m-hafnium oxide, pair made of a niobium-for-hafnium substitution and a missing oxygen atom, charge -1, spin 1, on the O site with 4 Hf at a mean 2.20 Å, about C1 symmetry, nucleus: Hf with 7 O at 2.04 to 2.26 Å, 3.41 Å from the atom with the most spin; hybrid DFT (HSE06); ∫(ρ↑ − ρ↓) dV over the atom's Voronoi cell: 0.007 electrons; PAW-sphere s spin population of the atom: 0.001 electrons; d-orbital spin population in the atom's PAW sphere: 0.006 electrons
monoclinic zirconia, iridium-for-zirconium substitution, charge 0, spin 1/2, about C1 symmetry, nucleus: Zr with 7 O at 2.06 to 2.32 Å, 3.36 Å from the atom with the most spin; PBEsol on HSE06 geometries; ∫(ρ↑ − ρ↓) dV over the atom's Voronoi cell: 0.002 electrons
HZO (Pc), pair made of a magnesium-for-hafnium substitution and a tantalum-for-hafnium substitution, polar orthorhombic phase, Hf and Zr in alternate (001) planes, charge -2, spin 1/2, about C1 symmetry, nucleus: Zr with 7 O at 2.04 to 2.27 Å, 3.41 Å from the atom with the most spin; hybrid DFT (HSE06); ∫(ρ↑ − ρ↓) dV over the atom's Voronoi cell: 0.011 electrons; PAW-sphere s spin population of the atom: 0.003 electrons; d-orbital spin population in the atom's PAW sphere: 0.008 electrons
zinc-blende SiGe (F-43m), W on Si's site, an ordered alloy, charge 0, spin 1, about Td symmetry, nucleus: Si with 4 Ge at 2.40 Å, 3.95 Å from the atom with the most spin, mean of 12 alike; r²SCAN on HSE06 geometries; ∫(ρ↑ − ρ↓) dV over the atom's Voronoi cell: 0.020 electrons
4H-SiC (P63mc), B on Si's site next to Cl on C's site, 4H polytype, charge +1, spin 1/2, on the hexagonal site of C and the quasi-cubic site of Si, about C1 symmetry, nucleus: Si with 3 C at 1.83 Å, 1 Cl at 2.48 Å and 3 Si at 2.64 Å, with the most spin; DD-PBE0 on HSE06 geometries; ∫(ρ↑ − ρ↓) dV over the atom's Voronoi cell: 0.304 electrons
germanium, carbon-vacancy complex, at the measured lattice, charge -2, spin 1, about Cs symmetry, nucleus: Ge with 4 Ge at 2.46 to 2.51 Å, 4.92 Å from the atom with the most spin, mean of 2 alike; r²SCAN on HSE06 geometries; ∫(ρ↑ − ρ↓) dV over the atom's Voronoi cell: 0.022 electrons
HfSiO4 (I41/amd), Bi on Hf's site, charge 0, spin 1/2, about D2d symmetry, nucleus: Si with 4 O at 1.62 to 1.63 Å, 3.67 Å from the atom with the most spin, mean of 4 alike; r²SCAN on HSE06 geometries; ∫(ρ↑ − ρ↓) dV over the atom's Voronoi cell: 0.003 electrons
zirconium silicate (I41/amd), pair made of a lanthanum-for-zirconium substitution and hydrogen in an interstitial position, charge +2, spin 1, about C1 symmetry, nucleus: La with 8 O at 2.32 to 2.48 Å and 1 H at 2.67 Å, part of the defect, 4.73 Å from the atom with the most spin; DD-PBE0 on HSE06 geometries (remark: the defect's images may have set the spin's place); ∫(ρ↑ − ρ↓) dV over the atom's Voronoi cell: 0.011 electrons